With r²SCAN+U, we obtain for Ba3CaLa2Cu6O13 (Cm) an energy above hull (E_hull) of 19 meV atom⁻¹ and a theoretical density of 6.10 g/cm^3. With r²SCAN, we obtain for Ba12SrCa3Ru8O36 (No. 164) an energy above hull (E_hull) of 0.0 meV atom⁻¹, an atomisation energy per atom of 5.45 eV per atom and a theoretical density of 6.00 g/cm^3. Calculations on PbCu(HF2)F4 (No. 2) with r²SCAN yield an energy above hull (E_hull) of 71 meV atom⁻¹, an atomisation energy per atom of 3.52 eV per atom, a theoretical density of 5.63 g/cm^3 and a ΔE_f with SOC of -1.889 eV per atom. With r²SCAN+U, we obtain for SrMo(PO4)2 (No. 2) an energy above hull (E_hull) of 98 meV atom⁻¹ and a theoretical density of 3.80 g/cm^3.